{"formula": "atomic O adsorbed on GaN(0001), with H on three in four of the top Ga atoms", "case": "coverage 0.95 per nm², reacted: OH (with H from the surface, on Ga)", "xc": "r2SCAN+rVV10", "remark": "not checked against measurements; the slab has an unscreened polarization field; other products may be lower", "reactive adsorption energy relative to the gas-phase molecule (negative = exothermic) [eV]": -5.77}
{"formula": "a free-standing (100) film of 6 cation layers cut from monoclinic (P21/c) ZrO2", "case": "with 1 × (3 O replaced by 2 N) on each face per 28 Å² cell", "xc": "one-shot HSE06 on r2SCAN+rVV10 orbitals and geometries", "remark": "not checked against measurements; the k-mesh can miss a band edge", "depth of the bulk conduction band minimum below the mean vacuum level of the two faces [eV]": 1.34}
{"formula": "SiBr₃I adsorbate on a Mo/Si-terminated (110) slab of tetragonal MoSi₂", "xc": "r2SCAN+rVV10//rev-vdW-DF2", "remark": "the same calculation in rev-vdW-DF2 missed its lab check on binding energies", "free energy of adsorption with harmonic vibrational contributions at 200 °C and 10 Pa [eV]": -1.27, "free energy of adsorption with harmonic vibrational contributions at 300 °C and 10 Pa [eV]": -1.01, "free energy of adsorption with harmonic vibrational contributions at 400 °C and 10 Pa [eV]": -0.75}
{"formula": "low-density a-InGaZnO₄ (ρ = 5.53 g/cm³)", "case": "Ga atom (bonded to 4 O; 3.00 Å from the defect) at interstitial H (charge +1; as a hydroxyl; nearest metals In at 2.6 Å, Zn at 2.7 Å, In at 2.8 Å, Ga at 3.0 Å and In at 3.1 Å)", "xc": "r2SCAN", "remark": "such values missed their lab check; a learned potential made the glass", "⁷¹Ga quadrupole coupling C_Q (eQV_zz/h) [MHz]": -13.5, "quadrupolar asymmetry parameter η_Q": 0.37}
{"formula": "wurtzite AlN in which Zn replaces 18.8% of the cations and 6.25% of the N sites are left vacant for charge compensation", "case": "zero stress, single Al₃₉Zn₉N₄₅ SQS, lowest-energy unconstrained switching path found, 48 f.u. reversed", "xc": "r2SCAN+rVV10", "remark": "not checked against measurements", "switching barrier E_b [meV per formula unit]": 76.4}
{"formula": "ordered Hf₀.₅Zr₀.₅O₂", "sg": "Pc, monoclinic", "case": "Cu-for-Hf substitution, polar orthorhombic phase, Hf and Zr in alternate (001) planes, charge -2, spin 1/2, about C1 symmetry, nucleus: O with 2 Zr at 2.12 to 2.26 Å and 2 Hf at 2.13 to 2.25 Å, 4.45 Å from the atom with the most spin", "xc": "HSE06", "Fermi contact hyperfine coupling a_iso of ¹⁷O [MHz]": -1.51, "¹⁷O dipolar hyperfine coupling T (A∥ = a_iso + 2T) [MHz]": -0.68, "e²qQ/h for ¹⁷O [MHz]": -1.53, "electric field gradient asymmetry parameter": 0.46, "local spin population from Voronoi analysis [electrons]": 0.004, "atomic p spin population ρ_p (PAW sphere) [electrons]": 0.003}
{"formula": "gas-phase reaction SiCl3(NEtMe) → SiHCl3 + MeN=CHMe", "xc": "transition-state theory on r2SCAN-D4//PBE0-D3(BJ)", "remark": "not checked against measurements", "log10(k∞/s⁻¹) at 200 °C": -16.5, "log10(k∞/s⁻¹) at 300 °C": -11.4, "log10(k∞/s⁻¹) at 400 °C": -7.7}
{"formula": "RhCp(CO)2 adsorbed on Rh(111) precovered with 5.7 NH per nm²", "case": "surface cell area 1.57 nm²", "xc": "RPBE//rev-vdW-DF2", "remark": "the same calculation in rev-vdW-DF2 missed its lab check on clean surfaces; it may split as it lands", "shift in adsorption energy vs. the clean surface (positive if weaker) [eV]": 0.94}
{"formula": "decomposition of adsorbed Ru(cyclo[C(CHCH₃)CHCHCHCHCH])(1,3-cyclohexadiene) to adsorbed Ru(1,3-cyclohexadiene) and adsorbed cyclo[C(CHCH₃)CHCHCHCHCH] on the (0001) surface of ruthenium", "case": "chd: 1,3-cyclohexadiene", "xc": "rev-vdW-DF2", "remark": "this method missed its lab check; close to its periodic image, so may depend on the cell's size; the barrier may be far too high, as the path may not begin at the reactant's lowest pose; no saddle, as the path falls straight to the products", "ΔE_max of the proposed path vs. adsorbed reactant [eV]": 0.39}
{"formula": "Al(CH₃)F(ads) → AlF(ads) + CH₃(ads) on Mo(110)", "xc": "r2SCAN+rVV10//rev-vdW-DF2", "remark": "the same calculation in rev-vdW-DF2 missed its lab check; no saddle, as the path falls straight to the products; the top lies below the separated reactants or products", "ΔE_max of the proposed path vs. adsorbed reactant [eV]": -0.05}
{"formula": "OH-terminated amorphous SiO₂ (4.1 OH nm⁻²)", "case": "etch step (*O)SiF3 + CH3F(g) → *OCH3 + SiF4(g) (CH3F breaking the last Si-O back bond; once the site has reacted with 2 HF), Si site with initial Si-F bond lengths of 1.56, 1.57 and 1.57 Å and Si-O of 1.60 Å, cleavage of the 1.60 Å bond, 1.45 nm² surface cell", "xc": "transition-state theory on RPBE//r2SCAN+rVV10", "remark": "r2SCAN+rVV10 missed its lab check on barriers; one patch of a glass that a learned potential made; one site of one small amorphous model; the surface is metastable, as it has a lower form", "base-10 logarithm of the reaction rate in s⁻¹ per unoccupied site, starting from the gaseous reactant at 1 Torr and 25 °C": -39.4, "base-10 logarithm of the reaction rate in s⁻¹ per unoccupied site, starting from the gaseous reactant at 1 Torr and 250 °C": -21.8, "base-10 logarithm of the reaction rate in s⁻¹ per unoccupied site, starting from the gaseous reactant at 1 Torr and 600 °C": -12.2}
{"formula": "reaction HfO(g) + e⁻ → Hf⁺(g) + O⁻(g) + e⁻", "xc": "ωB97M-V//ωB97X-D3(BJ)", "remark": "not checked against measurements; includes a large, rough spin-orbit shift; spin-contaminated; an atom's spin-orbit lowering may be too small", "0 K thermochemical limit for the reaction [eV]": 13.19}